Calculated properties

We ran DFT-r2SCAN on Ca2RhC2 (space group P-3m1) and found that its width of the energy range where the principal components of Re ε differ in sign is 0.00 eV and its ⟨ε_2^inter⟩ (800–2500 nm) is 8.0.
When BaCaAu2Zn2 (space group P-3m1) is calculated with DFT-r2SCAN, the width of the energy range where the principal components of Re ε differ in sign is 0.00 eV and the ⟨ε_2^inter⟩ (800–2500 nm) is 28.